Computed values

According to r²SCAN, an interstitial carbon atom paired with a substitutional phosphorus atom on the molybdenum site in Mo (Im3̄m) (supercell: 108 sites, separation: 2.76 Å, shared host neighbors: none, Mo neighbors of C: 5) has a change in the relaxation volume on pairing of 2.4 Å³, a largest displacement of a host atom of 0.36 Å, a Bader charge of C of -1.36 e, a shortest C-Mo distance of 1.93 Å, a Bader charge of P of -0.90 e and a shortest P-Mo distance of 2.48 Å.
At the r²SCAN level, interstitial H paired with F sitting off-centre in the Ru vacancy in Ru (P6$_3$/mmc, No. 194) (96-site cell, pair separation 3.55 Å, no common host neighbours, F with 3 and H with 6 Ru neighbours) shows a change in the relaxation volume on pairing of -0.1 Å³, a largest displacement of a host atom of 0.07 Å, a Bader charge of F of -0.68 e, a shortest F-Ru distance of 2.16 Å, a displacement of F off the lattice site of 0.71 Å and a Bader charge of H of -0.21 e.
At the r²SCAN level, interstitial N paired with V substituting for Cu in Cu (Fm3̄m) (4.08 Å pair in a 108-site cell, 1 host atom common to both first shells, N–Cu coordination number 6) shows a change in the relaxation volume on pairing of -0.1 Å³, a largest displacement of a host atom of 0.15 Å, a Bader charge of V of 1.03 e, a shortest V-Cu distance of 2.52 Å, a displacement of V off the lattice site of 0.04 Å and a Bader charge of N of -1.21 e.